Calculated properties

[DFT-PBEsol] HfZr2NbN4 in R-3m, (11-20) surface, 6.4 Å film: work function = 3.14 eV
[DFT-r2SCAN] Ni3GeSe4 in I-42m, tetragonal, (100)-oriented surface, 8.1-Å-thick slab: work function = 4.85 eV
[DFT-PBEsol] CoGa2 in Cmcm, orthorhombic, (010)-oriented surface, 12.6-Å-thick slab: work function = 4.04 eV
[HSE12s] Hf2Mo2C3 in C2/m, monoclinic, (110)-oriented surface, 9.0-Å-thick slab: work function = 2.82 eV
[MVS] Pt2AuSn4, (0001) film, about 9 Å thick (on the ordered crystal's own axes), with Ge for the outermost Sn: work function = 4.68 eV
[DFT-HSE06] Zr2TiGa2 in P4/mbm, (100) surface, 7.0 Å film: work function = 3.77 eV
[DFT-PBEsol] SrMg4Ga2 in Cmmm, (100) surface, 11.3 Å film: work function = 3.72 eV
[DFT-HSE06] MgRh4Zn3 in R-3m, rhombohedral, (11-20)-oriented surface, 4.2-Å-thick slab: work function = 4.57 eV